Computed values

Compound, Space group, Case, Theory, Remark, Result
h-boron nitride, P6₃/mmc, "complex formed by B-site Mg and antisite N on the B sublattice, at the measured lattice, charge -1, atom: Mg with 4 N at 1.89 to 2.24 Å, part of the defect", PBEsol ΔSCF on r²SCAN geometries, "such values missed their lab check, which had only other elements; the frozen core may make Mg's shifts 10 to 20% too large", Mg 2p binding energy minus that of magnesium substituting for boron in charge state -1 0.28 eV
bixbyite In2O3, Ia-3, "Mg on In's site next to Zr on In's site, charge 0, on the In site with 6 O at 2.18 Å and the In site with 6 O at 2.13 to 2.23 Å, atom: Mg with 6 O at 2.11 to 2.23 Å, part of the defect", PBEsol ΔSCF on r²SCAN geometries, "such values missed their lab check, which had only other elements; the frozen core may make Mg's shifts 10 to 20% too large", Mg 2p binding energy minus that of magnesium substituting for indium in charge state -1 0.48 eV
monoclinic hafnium(IV) oxide, -, "complex formed by Hf-site Mg and a Cu interstitial, charge -1, atom: Mg with 6 O at 1.99 to 2.40 Å and 1 Cu at 2.41 Å, part of the defect", PBEsol ΔSCF on r²SCAN geometries, "such values missed their lab check, which had only other elements; the frozen core may make Mg's shifts 10 to 20% too large", Mg 2p binding energy minus that of magnesium substituting for hafnium in charge state -2 0.03 eV
red copper oxide, Pn3̄m, "complex formed by Cu-site Mg and Cu-site Mg, charge +2, atom: Mg with 4 O at 2.00 to 2.03 Å, part of the defect", HSE06 ΔSCF on r²SCAN geometries, "such values missed their lab check, which had only other elements; the frozen core may make Mg's shifts 10 to 20% too large", Mg 2p binding energy minus that of magnesium substituting for copper in charge state +1 0.88 eV
4H-SiC, P63mc, "Cl on C's site next to Mg on Si's site, 4H polytype, charge +1, on the C site with 4 Si at 1.89 Å and the Si site with 4 C at 1.89 to 1.90 Å, atom: Mg with 3 C at 2.01 Å and 1 Cl at 2.33 Å, part of the defect", HSE06 ΔSCF on r²SCAN geometries, "such values missed their lab check, which had only other elements; the frozen core may make Mg's shifts 10 to 20% too large", Mg 2p binding energy minus that of magnesium substituting for silicon in charge state -2 1.72 eV
α-Al2O3, R-3c, "Ge on Al's site next to Mg on Al's site, charge 0, atom: Mg with 6 O at 1.93 to 2.13 Å, part of the defect", PBEsol ΔSCF on r²SCAN geometries, "such values missed their lab check, which had only other elements; the frozen core may make Mg's shifts 10 to 20% too large", Mg 2p binding energy minus that of magnesium substituting for aluminum in charge state -1 0.57 eV